First-principles data

RbCdP in P6₃/mmc, #194 by HSEsol -> calculated band-gap energy 0.93 eV
KNiAuF₆ in I4̄m2, #119, transition: Néel by r2SCAN+U fit to orders, Monte Carlo -> antiferromagnetic ordering temperature T_N by total-energy mapping 39 K
Ca₂ZnP₂ in Cmc2₁, #36 by LAK -> net magnetic moment μ 0.00 Bohr magnetons per atom
KFeF₃ (potassium iron trifluoride) in Cmmm, #65 by r2SCAN+U fit to orders -> spin-wave bandwidth from exchange constants fitted to magnetic orderings 21 meV, Curie-Weiss temperature from energy mapping -174 K, spin-wave velocity (total-energy mapping) 7.7 km s⁻¹
RaLu₂O₄ in Fd3̄m, #227 by HSE06 hybrid DFT -> net magnetic moment μ 0.00 Bohr magnetons per atom
Ba₄TiGe₃O₁₂ in P1, #1 by HSE06 hybrid DFT -> heat of formation -2.56 eV/atom
CuHgSeI in Pmma by HSE06+D3 -> heat of formation -0.27 eV/atom
SrRhC₂ in Amm2, #38 by r2SCAN meta-GGA -> K0 112 GPa